Calculations on V(Mo)-mediated Ge(Mo) diffusion in body-centered cubic Mo (path: the lowest for long-range travel) with RPBE (remark: the same calculation in PBEsol missed its lab check) yield a minimum eigenvalue of ΔP_ij = P_ij(saddle) − ⟨P_ij(ground state)⟩, averaged over orientations, P being the elastic dipole tensor (positive for expansion) of -3.8 eV, a middle eigenvalue of ΔP = P_saddle − ⟨P_ground state⟩, with ⟨ ⟩ the average over orientations (positive for lattice expansion) of 1.2 eV and a largest principal value of the saddle-point elastic dipole tensor relative to the orientationally averaged ground-state dipole tensor (positive for lattice expansion) of 2.9 eV. With DFT-PBEsol, we obtain for bromine hopping between interstitial positions in ferroelectric orthorhombic HfO2 (path: the lowest for long-range travel along one line, charge +1) (remark: a rival form or path lies close; not checked against measurements) a minimum eigenvalue of ΔP_ij = P_ij(saddle) − ⟨P_ij(ground state)⟩, averaged over orientations, P being the elastic dipole tensor (positive for expansion) of -14.2 eV, a middle eigenvalue of ΔP = P_saddle − ⟨P_ground state⟩, with ⟨ ⟩ the average over orientations (positive for lattice expansion) of -4.1 eV and a largest principal value of the saddle-point elastic dipole tensor relative to the orientationally averaged ground-state dipole tensor (positive for lattice expansion) of 11.2 eV. Calculations on V(Rh)-mediated Ag(Rh) diffusion in Rh (Fm-3m) (path: the lowest for long-range travel) with DFT (r2SCAN) (remark: the same calculation in PBEsol missed its lab check) yield a minimum eigenvalue of ΔP_ij = P_ij(saddle) − ⟨P_ij(ground state)⟩, averaged over orientations, P being the elastic dipole tensor (positive for expansion) of -1.3 eV, a middle eigenvalue of ΔP = P_saddle − ⟨P_ground state⟩, with ⟨ ⟩ the average over orientations (positive for lattice expansion) of 3.1 eV and a largest principal value of the saddle-point elastic dipole tensor relative to the orientationally averaged ground-state dipole tensor (positive for lattice expansion) of 13.6 eV. With DFT-PBEsol, we obtain for V(O)-mediated S(O) diffusion in α-quartz SiO2 (P3221) (path: the lowest for long-range travel along one line, charge 0) (remark: a rival form or path lies close; not checked against measurements) a minimum eigenvalue of ΔP_ij = P_ij(saddle) − ⟨P_ij(ground state)⟩, averaged over orientations, P being the elastic dipole tensor (positive for expansion) of -12.4 eV, a middle eigenvalue of ΔP = P_saddle − ⟨P_ground state⟩, with ⟨ ⟩ the average over orientations (positive for lattice expansion) of 4.8 eV and a largest principal value of the saddle-point elastic dipole tensor relative to the orientationally averaged ground-state dipole tensor (positive for lattice expansion) of 6.8 eV. Calculations on indium hopping between interstitial positions in Si2N2O (Cmc21) (path: the lowest for long-range travel along one line, charge +1) with DFT (r2SCAN) (remark: not checked against measurements) yield a minimum eigenvalue of ΔP_ij = P_ij(saddle) − ⟨P_ij(ground state)⟩, averaged over orientations, P being the elastic dipole tensor (positive for expansion) of -4.7 eV, a middle eigenvalue of ΔP = P_saddle − ⟨P_ground state⟩, with ⟨ ⟩ the average over orientations (positive for lattice expansion) of 0.2 eV and a largest principal value of the saddle-point elastic dipole tensor relative to the orientationally averaged ground-state dipole tensor (positive for lattice expansion) of 8.7 eV. Calculations on Zn migration by the interstitial mechanism in CuAu-I ordered InGaAs2 (P-4m2) (an ordered alloy, path: the lowest for long-range travel within one plane, charge +2) with hybrid DFT (HSE06) (remark: a rival form or path lies close; not checked against measurements) yield a minimum eigenvalue of ΔP_ij = P_ij(saddle) − ⟨P_ij(ground state)⟩, averaged over orientations, P being the elastic dipole tensor (positive for expansion) of -2.0 eV, a middle eigenvalue of ΔP = P_saddle − ⟨P_ground state⟩, with ⟨ ⟩ the average over orientations (positive for lattice expansion) of -1.6 eV and a largest principal value of the saddle-point elastic dipole tensor relative to the orientationally averaged ground-state dipole tensor (positive for lattice expansion) of -1.4 eV. Calculations on hydrogen hopping between interstitial positions in zinc blende ZnS (F-43m) (path: the lowest for long-range travel, charge -1) with DFT (r2SCAN) (remark: not checked against measurements) yield a minimum eigenvalue of ΔP_ij = P_ij(saddle) − ⟨P_ij(ground state)⟩, averaged over orientations, P being the elastic dipole tensor (positive for expansion) of -5.4 eV, a middle eigenvalue of ΔP = P_saddle − ⟨P_ground state⟩, with ⟨ ⟩ the average over orientations (positive for lattice expansion) of -3.6 eV and a largest principal value of the saddle-point elastic dipole tensor relative to the orientationally averaged ground-state dipole tensor (positive for lattice expansion) of 9.2 eV. With DFT (r2SCAN), we obtain for H migration by the interstitial mechanism in diamond-cubic Ge (Fd-3m) (path: the lowest for long-range travel, charge -1) (remark: this method missed its lab check) a minimum eigenvalue of ΔP_ij = P_ij(saddle) − ⟨P_ij(ground state)⟩, averaged over orientations, P being the elastic dipole tensor (positive for expansion) of -3.2 eV, a middle eigenvalue of ΔP = P_saddle − ⟨P_ground state⟩, with ⟨ ⟩ the average over orientations (positive for lattice expansion) of 1.9 eV and a largest principal value of the saddle-point elastic dipole tensor relative to the orientationally averaged ground-state dipole tensor (positive for lattice expansion) of 1.9 eV. Calculations on V(Y)-mediated Ti(Y) diffusion in bixbyite Y2O3 (path: the lowest for long-range travel, charge -2) with DFT (r2SCAN) (remark: a rival form or path lies close; not checked against measurements) yield a minimum eigenvalue of ΔP_ij = P_ij(saddle) − ⟨P_ij(ground state)⟩, averaged over orientations, P being the elastic dipole tensor (positive for expansion) of -5.6 eV, a middle eigenvalue of ΔP = P_saddle − ⟨P_ground state⟩, with ⟨ ⟩ the average over orientations (positive for lattice expansion) of 3.6 eV and a largest principal value of the saddle-point elastic dipole tensor relative to the orientationally averaged ground-state dipole tensor (positive for lattice expansion) of 16.0 eV. With DFT-PBEsol, we obtain for Cl migration by the interstitial mechanism in anatase TiO2 (I41/amd) (path: the lowest for long-range travel within one plane, charge -1) (remark: a rival form or path lies close; not checked against measurements) a minimum eigenvalue of ΔP_ij = P_ij(saddle) − ⟨P_ij(ground state)⟩, averaged over orientations, P being the elastic dipole tensor (positive for expansion) of -9.9 eV, a middle eigenvalue of ΔP = P_saddle − ⟨P_ground state⟩, with ⟨ ⟩ the average over orientations (positive for lattice expansion) of -3.7 eV and a largest principal value of the saddle-point elastic dipole tensor relative to the orientationally averaged ground-state dipole tensor (positive for lattice expansion) of 2.4 eV. With DFT-PBEsol, we obtain for V(Cu)-mediated Ag(Cu) diffusion in fcc Cu (path: the lowest for long-range travel) (remark: this method missed its lab check) a minimum eigenvalue of ΔP_ij = P_ij(saddle) − ⟨P_ij(ground state)⟩, averaged over orientations, P being the elastic dipole tensor (positive for expansion) of -1.2 eV, a middle eigenvalue of ΔP = P_saddle − ⟨P_ground state⟩, with ⟨ ⟩ the average over orientations (positive for lattice expansion) of 0.2 eV and a largest principal value of the saddle-point elastic dipole tensor relative to the orientationally averaged ground-state dipole tensor (positive for lattice expansion) of 6.0 eV. With DFT-PBEsol, we obtain for potassium hopping between interstitial positions in β-Si3N4 (P63/m) (path: the lowest for long-range travel along one line, charge +1) (remark: not checked against measurements) a minimum eigenvalue of ΔP_ij = P_ij(saddle) − ⟨P_ij(ground state)⟩, averaged over orientations, P being the elastic dipole tensor (positive for expansion) of -0.6 eV, a middle eigenvalue of ΔP = P_saddle − ⟨P_ground state⟩, with ⟨ ⟩ the average over orientations (positive for lattice expansion) of 0.6 eV and a largest principal value of the saddle-point elastic dipole tensor relative to the orientationally averaged ground-state dipole tensor (positive for lattice expansion) of 0.6 eV. With RPBE, we obtain for V(Ag)-mediated Co(Ag) diffusion in Ag (Fm-3m) (path: the lowest for long-range travel) (remark: a rival form or path lies close; the same calculation in PBEsol missed its lab check) a minimum eigenvalue of ΔP_ij = P_ij(saddle) − ⟨P_ij(ground state)⟩, averaged over orientations, P being the elastic dipole tensor (positive for expansion) of -0.2 eV, a middle eigenvalue of ΔP = P_saddle − ⟨P_ground state⟩, with ⟨ ⟩ the average over orientations (positive for lattice expansion) of 1.0 eV and a largest principal value of the saddle-point elastic dipole tensor relative to the orientationally averaged ground-state dipole tensor (positive for lattice expansion) of 4.6 eV. With DFT-PBEsol, we obtain for iron hopping between interstitial positions in cubic In2O3 (path: the lowest for long-range travel, charge +2) (remark: a rival form or path lies close; the supercell may bias an open shell's anisotropy; not checked against measurements) a minimum eigenvalue of ΔP_ij = P_ij(saddle) − ⟨P_ij(ground state)⟩, averaged over orientations, P being the elastic dipole tensor (positive for expansion) of 2.1 eV, a middle eigenvalue of ΔP = P_saddle − ⟨P_ground state⟩, with ⟨ ⟩ the average over orientations (positive for lattice expansion) of 4.4 eV and a largest principal value of the saddle-point elastic dipole tensor relative to the orientationally averaged ground-state dipole tensor (positive for lattice expansion) of 7.1 eV. Calculations on V(W)-mediated In(W) diffusion in bcc W (path: the lowest for long-range travel) with DFT (r2SCAN) (remark: the same calculation in PBEsol missed its lab check) yield a minimum eigenvalue of ΔP_ij = P_ij(saddle) − ⟨P_ij(ground state)⟩, averaged over orientations, P being the elastic dipole tensor (positive for expansion) of -3.4 eV, a middle eigenvalue of ΔP = P_saddle − ⟨P_ground state⟩, with ⟨ ⟩ the average over orientations (positive for lattice expansion) of 2.0 eV and a largest principal value of the saddle-point elastic dipole tensor relative to the orientationally averaged ground-state dipole tensor (positive for lattice expansion) of 7.0 eV. With DFT (r2SCAN), we obtain for V(N)-mediated C(N) diffusion in wurtzite AlN (path: the lowest for long-range travel within one plane, charge 0) (remark: a rival form or path lies close; not checked against measurements) a minimum eigenvalue of ΔP_ij = P_ij(saddle) − ⟨P_ij(ground state)⟩, averaged over orientations, P being the elastic dipole tensor (positive for expansion) of -0.8 eV, a middle eigenvalue of ΔP = P_saddle − ⟨P_ground state⟩, with ⟨ ⟩ the average over orientations (positive for lattice expansion) of 1.6 eV and a largest principal value of the saddle-point elastic dipole tensor relative to the orientationally averaged ground-state dipole tensor (positive for lattice expansion) of 18.0 eV. Calculations on V(C)-mediated N(C) diffusion in 3C-SiC (path: the lowest for long-range travel, charge +2) with DFT-PBEsol (remark: a rival form or path lies close; the pair may not be bound; not checked against measurements) yield a minimum eigenvalue of ΔP_ij = P_ij(saddle) − ⟨P_ij(ground state)⟩, averaged over orientations, P being the elastic dipole tensor (positive for expansion) of -11.4 eV, a middle eigenvalue of ΔP = P_saddle − ⟨P_ground state⟩, with ⟨ ⟩ the average over orientations (positive for lattice expansion) of -5.5 eV and a largest principal value of the saddle-point elastic dipole tensor relative to the orientationally averaged ground-state dipole tensor (positive for lattice expansion) of 23.5 eV. With DFT-PBEsol, we obtain for V(Ni)-mediated Ga(Ni) diffusion in B31 NiSi (path: the lowest for long-range travel along one line) (remark: a rival form or path lies close; not checked against measurements) a minimum eigenvalue of ΔP_ij = P_ij(saddle) − ⟨P_ij(ground state)⟩, averaged over orientations, P being the elastic dipole tensor (positive for expansion) of 2.1 eV, a middle eigenvalue of ΔP = P_saddle − ⟨P_ground state⟩, with ⟨ ⟩ the average over orientations (positive for lattice expansion) of 8.3 eV and a largest principal value of the saddle-point elastic dipole tensor relative to the orientationally averaged ground-state dipole tensor (positive for lattice expansion) of 13.4 eV. With DFT (r2SCAN), we obtain for germanium hopping between interstitial positions in theta-Al2O3 (C2/m) (path: the lowest for long-range travel along one line, charge 0) (remark: not checked against measurements) a minimum eigenvalue of ΔP_ij = P_ij(saddle) − ⟨P_ij(ground state)⟩, averaged over orientations, P being the elastic dipole tensor (positive for expansion) of -8.2 eV, a middle eigenvalue of ΔP = P_saddle − ⟨P_ground state⟩, with ⟨ ⟩ the average over orientations (positive for lattice expansion) of -5.5 eV and a largest principal value of the saddle-point elastic dipole tensor relative to the orientationally averaged ground-state dipole tensor (positive for lattice expansion) of 6.2 eV. Calculations on palladium hopping between interstitial positions in monoclinic ZrO2 (path: the lowest for long-range travel within one plane, charge 0) with DFT-PBEsol (remark: not checked against measurements) yield a minimum eigenvalue of ΔP_ij = P_ij(saddle) − ⟨P_ij(ground state)⟩, averaged over orientations, P being the elastic dipole tensor (positive for expansion) of 2.1 eV, a middle eigenvalue of ΔP = P_saddle − ⟨P_ground state⟩, with ⟨ ⟩ the average over orientations (positive for lattice expansion) of 13.0 eV and a largest principal value of the saddle-point elastic dipole tensor relative to the orientationally averaged ground-state dipole tensor (positive for lattice expansion) of 23.2 eV. Calculations on O migration by the vacancy mechanism in rock-salt ZrN (Fm-3m) (path: the lowest for long-range travel, on N's site, paired with a vacancy of N) with RPBE (remark: a rival form or path lies close; not checked against measurements) yield a minimum eigenvalue of ΔP_ij = P_ij(saddle) − ⟨P_ij(ground state)⟩, averaged over orientations, P being the elastic dipole tensor (positive for expansion) of 4.4 eV, a middle eigenvalue of ΔP = P_saddle − ⟨P_ground state⟩, with ⟨ ⟩ the average over orientations (positive for lattice expansion) of 10.2 eV and a largest principal value of the saddle-point elastic dipole tensor relative to the orientationally averaged ground-state dipole tensor (positive for lattice expansion) of 19.9 eV. Calculations on N migration by the vacancy mechanism in hexagonal La2O3 (P-3m1) (path: the lowest for long-range travel within one plane, on O's site, paired with a vacancy of O, charge -1) with DFT (r2SCAN) (remark: a rival form or path lies close; not checked against measurements) yield a minimum eigenvalue of ΔP_ij = P_ij(saddle) − ⟨P_ij(ground state)⟩, averaged over orientations, P being the elastic dipole tensor (positive for expansion) of 0.4 eV, a middle eigenvalue of ΔP = P_saddle − ⟨P_ground state⟩, with ⟨ ⟩ the average over orientations (positive for lattice expansion) of 1.7 eV and a largest principal value of the saddle-point elastic dipole tensor relative to the orientationally averaged ground-state dipole tensor (positive for lattice expansion) of 3.8 eV. Calculations on V(Ti)-mediated Al(Ti) diffusion in alpha-Ti (P63/mmc) (path: the lowest for long-range travel within one plane) with DFT-PBEsol (remark: a rival form or path lies close; this method missed its lab check) yield a minimum eigenvalue of ΔP_ij = P_ij(saddle) − ⟨P_ij(ground state)⟩, averaged over orientations, P being the elastic dipole tensor (positive for expansion) of -5.3 eV, a middle eigenvalue of ΔP = P_saddle − ⟨P_ground state⟩, with ⟨ ⟩ the average over orientations (positive for lattice expansion) of -1.2 eV and a largest principal value of the saddle-point elastic dipole tensor relative to the orientationally averaged ground-state dipole tensor (positive for lattice expansion) of 8.7 eV. Calculations on helium hopping between interstitial positions in face-centered cubic Ir (path: the lowest for long-range travel) with DFT (r2SCAN) (remark: the same calculation in PBEsol missed its lab check) yield a minimum eigenvalue of ΔP_ij = P_ij(saddle) − ⟨P_ij(ground state)⟩, averaged over orientations, P being the elastic dipole tensor (positive for expansion) of -9.1 eV, a middle eigenvalue of ΔP = P_saddle − ⟨P_ground state⟩, with ⟨ ⟩ the average over orientations (positive for lattice expansion) of -0.1 eV and a largest principal value of the saddle-point elastic dipole tensor relative to the orientationally averaged ground-state dipole tensor (positive for lattice expansion) of 13.9 eV.